Computed values

Ti4IrAu in P4/mmm, no. 123, on the lattice of Ti4IrCu; r2SCAN+SOC; D(E) averaged from about 0.2 eV below to about 0.2 eV above E_F: 0.448 states/eV per atom
In2O2ClBr in Pmm2, no. 25; r2SCAN+D3(BJ); highest zone-center phonon frequency of the computed cell: 633.8 cm-1
Hf3Ru6In2Ga in Immm, no. 71; HSE06 hybrid DFT; calculated band gap: 0.00 eV
HfTaF6 in Fm-3m, no. 225; r2SCAN meta-GGA (remark: doubtful: a missing or small moment may come from starting with too little spin, or none); D(E) averaged from about 0.2 eV below to about 0.2 eV above E_F: 1.102 states/eV per atom